When the reaction [C4H10O3P]H* + MoF6 → [C4H10O3P]MoF5* + HF at a full inhibitor layer of butylphosphonic acid (bound by BuPO3H2 → PC4H10O3* + ½ H2; 5.4 per nm²) on bare W(110) slab (1.48 nm² slab cell, gas phase at 10 Pa) is calculated with transition-state theory on r2SCAN+rVV10 (remark: not checked against measurements; an unconfirmed saddle; each molecule is taken to wait as the bound ion; its electronic state is in doubt; the adsorbed precursor is ionized, so this holds only at about one per cell; with estimated vibrations), the Arrhenius activation energy of the reaction from the adsorbed state at 400 °C is 1.00 eV, the log10 of the prefactor of the reaction from the adsorbed state in s⁻¹ at 400 °C is 12.0 and the log10 of the first-order rate constant for reaction of the adsorbed species, in s⁻¹, at 400 °C is 4.5.